crystal  space group  functional  mean atomic volume [Å3/atom]
VAs  I4_1md, tetragonal  DFT (r2SCAN)  15.2